ordered Cd0.75Hg0.25Se [P-43m]; PBEsol+D3(BJ) (remark: doubtful: it includes the strain energy of another functional's geometry); mixing energy relative to CdSe and HgSe in the F-43m structure: 3.613 meV/atom